Computed values

Q: What does HSE06 give for interstitial Zn in monoclinic As2Se3 (P21/c) (remark: a further charge may be stable; a lower state may be missing; this method missed its lab check)?
A: The highest stable charge is 2 e and the lowest stable charge is 0.00 e.

Q: What does HSE06 on r2SCAN geometries give for the I1 stacking fault on (0001) in GaP (P63mc) (repeated every 48 Å) (remark: a shift away from the gap comes only from the repetition)?
A: The calculated band gap narrowing is -0.015 eV, the valence band edge relative to the perfect crystal's is -0.005 eV and the conduction band edge relative to the perfect crystal's is 0.010 eV.

Task: estimate the r2SCAN result for cleavage fracture on (111) planes in Al (Fm-3m) (cut across the 2.30 Å interlayer gap).
Answer: traction (at a rigid opening of 0.15 Å) 8.01 GPa, traction (at a rigid opening of 0.3 Å) 12.1 GPa, traction (at a rigid opening of 0.45 Å) 13.6 GPa, traction (at a rigid opening of 0.49 Å) 13.7 GPa, traction (at a rigid opening of 0.6 Å) 13.3 GPa and traction (at a rigid opening of 0.8 Å) 11.5 GPa

Q: What does HSE06 give for a Cu_{Zn}-Va_{Zn} pair in B4 ZnO (lowest formation energy configuration for each q) (remark: not checked against measurements)?
A: The lowest principal value of the elastic dipole (positive if it expands the crystal) (charge 0) is 0.6 eV, the middle principal value of the elastic dipole (positive if it expands the crystal) (charge 0) is 2.1 eV and the highest principal value of the elastic dipole (positive if it expands the crystal) (charge 0) is 3.7 eV.

Task: estimate the harmonic transition-state theory on r2SCAN+rVV10//rev-vdW-DF2 result for the formation of adsorbed 1,5-cyclooctadiene and O* from cyclo[CH(O)CH2CH2CHCHCH2CH2CH]* on Ru(0001) (cod: 1,5-cyclooctadiene) (remark: the same calculation in rev-vdW-DF2 missed its lab check on barriers).
Answer: log10 of the forward rate constant in s⁻¹ (200 °C) 4.1, log10 of the forward rate constant in s⁻¹ (300 °C) 5.7, log10 of the forward rate constant in s⁻¹ (400 °C) 6.9 and log10 of the backward rate constant in s⁻¹ (300 °C, per site at unit coverages) -4.8

Task: estimate the DD-PBE0 result for interstitial hydrogen in amorphous indium gallium zinc oxide (In:Ga:Zn = 1:3:2) (E_F = E_CBM, μ = ½E(H2)) (remark: a learned potential made the glass; not checked against measurements).
Answer: standard deviation over samples of the formation energy at the most stable site (charge +1) 0.17 eV and standard deviation over samples of the formation energy at the most stable site (charge -1, counting only the hydride at -1) 0.14 eV

Q: What does B2GP-PLYP-D3(BJ)//ωB97X-D3(BJ) give for electron-impact ion-pair formation from gas-phase NbH2 giving NbH⁺ and H⁻ (remark: not checked against measurements)?
A: The thermochemical threshold energy at 0 K is 9.12 eV.

Task: estimate the RPBE//rev-vdW-DF2 result for BN surface species on an WSi2(112) slab (tetragonal, Si-terminated) (remark: the same calculation in rev-vdW-DF2 missed its lab check; the surface itself rearranges).
Answer: formation energy (against BH3(g), NH3(g) and H2(g)) 0.03 eV

Task: estimate the HSE06 (relaxed in HSE06) result for Cl occupying the oxygen site in amorphous 3:1:1 In-Ga-Zn oxide (per-site values, averaged) (remark: a learned potential made the glass; not checked against measurements; some sites trap no further electrons; some of its traps are shallow in r2SCAN, and may ionise in a larger cell).
Answer: transition level below conduction band (+1/-1) -0.98 eV

Task: estimate the LC-ωPBE-D3(BJ)/SMD//B3LYP-D4 result for Si(OSiH3)3-H + H2F3⁻ (Si-H cleavage in water, Si native oxide cluster model) (3 additional explicit water molecules, 1 M etchant, associative mechanism) (remark: this method missed its lab check; the change with temperature is unreliable; B3LYP-D4 and ωB97M-V disagree, so the saddle may be misplaced).
Answer: log10 of the Eyring rate per bond in s⁻¹ (80 °C, 1 mol/L of etchant) -2.0

Q: What does r2SCAN+rVV10 give for the etch step (*O)2SiCl2 + HF(g) → (*O)SiCl2F + *OH (HF breaking the Si-O back bond) on (0001)-oriented α-quartz (SiO2) with 9.7 × 10¹⁴ geminal surface hydroxyls per cm² (in-plane cell area of 1.44 nm²) (remark: not checked against measurements)?
A: The adsorption energy before reaction (negative if bound) is -0.50 eV, the reaction energy (from the separated reactants to the product) is -0.01 eV and the reaction energy (from the separated reactants to the product, at the best site found) is -0.58 eV.

Q: What does PBE0-D3(BJ) give for the gas-phase reaction Mo(NtBu)2(OiPr)2 → Mo(NtBu)2(OH)(OiPr) + propene (remark: not checked against measurements)?
A: The reaction enthalpy at 298 K is 82.1 kJ/mol and the reaction entropy at 298 K and 1 bar is 192 J/(mol K).

Task: estimate the HSE06-D3(BJ)//r2SCAN+rVV10 result for the reaction O-H* + Hf(MeCp)2Me(OMe) → O-Hf(MeCp)2Me* + MeOH (Hf(MeCp)2Me(OMe) = methoxo(methyl)bis(methylcyclopentadienyl)hafnium) at a full inhibitor layer of acetic acid (bound by AcOH + OH* → C2H3O2* + H2O; 6.7 per nm²), less one molecule per cell, on amorphous HfO2 surface bearing 6.7 OH groups per nm² (supercell area of 1.19 nm²) (remark: not checked against measurements; a surface atom is drawn up, over an unknown barrier; one patch of a glass that a learned potential made; other bonds change too).
Answer: reaction energy (from the separated reactants to the separated products) 0.19 eV

Q: What does ωB97M-V/C-PCM//B3LYP-D4 give for the aqueous cleavage of the Si-O bond of Si(OSiH3)2(CH3)-OSiH3 (a cluster model of a low-k organosilicate) by H3PO4 (3 further explicit waters, etchant at 1 mol/L, an alternative to the lowest path found, direct path with no adduct) (remark: this method missed its lab check)?
A: The Gibbs energy barrier at 25 °C (largest rise from the reactants or any minimum reached first) is 103.3 kJ/mol.

Task: estimate the PBE0-D3(BJ)//ωB97X-D3(BJ) result for the gas-phase dissociation MoCl5(NCO) → MoCl4(NCO) + Cl (remark: not checked against measurements).
Answer: bond dissociation energy at 0 K 1.41 eV

Task: estimate the LAK on r2SCAN geometries result for a Ga atom (bonded to 4 O at 1.82 to 1.88 Å) (the lower in coupling of 2 such) in amorphous InGaZnO4 of low density (5.24 g/cm³) (defect-free, quenched sample 5) (remark: such values missed their lab check; a learned potential made the glass).
Answer: quadrupole coupling C_Q of ⁷¹Ga 12.0 MHz